Formula; Symmetry; System; Functional; Remark; Angle of the mode eigenvector to a ⟨110⟩ axis at the defect's magnesium atom [degrees]
zinc-blende InP; F-43m; Mg on In's site next to P on In's site, charge +1, Cs symmetry, local vibrational mode: the 9th highest of 12 found about its light atoms, in a phonon gap; r2SCAN; further local modes may be missing; 11